Calculations on La<sub>6</sub>Pd<sub>16</sub>In<sub>7</sub> (space group Fm-3m, #225) with DFT-r2SCAN (remark: the magnetic order is undecided) yield a max. atomic moment of 0.04 Bohr magnetons, a magnetization of 0.02 T and a Fermi-level spin polarization magnitude of 3 %.